Pd2 S1 Se1 Te2 (P21), (100) facet, film 6.1 angstroms in thickness by r2SCAN meta-GGA (remark: doubtful: it includes the strain energy of another functional's geometry) => surface energy 0.19 J m-2
Cd3 Hg1 S2 Se2 (R3m), (11-20) facet, film 6.3 angstroms in thickness by r2SCAN meta-GGA => surface energy 0.38 J m-2
Rb2MgCl2I2 (I4/mmm), (100) surface, 7.6 Å film by DFT (PBEsol) => surface energy 0.21 J m-2
Fe3 N2 (Pnma), (100) facet, film 8.5 angstroms in thickness by HSE06 hybrid DFT (remark: doubtful: it includes the strain energy of another functional's geometry) => surface energy 1.51 J m-2
Mo1 N2 Ta1 (P-6m2), (11-20) facet, film 7.2 angstroms in thickness by r2SCAN+SOC => surface energy 2.72 J m-2
ordered Hf0.4Zr0.6C (C2/m), (100) facet, film 14.2 angstroms in thickness by DFT (PBEsol) => surface energy 4.00 J m-2
Au4 Nb1 (I4/mmm), (101) facet, film 8.6 angstroms in thickness by HSEsol (remark: doubtful: it includes the strain energy of another functional's geometry) => surface energy 1.67 J m-2
Co1 Rh4 (R-3m), (11-20) facet, film 5.3 angstroms in thickness by r2SCAN meta-GGA => surface energy 2.47 J m-2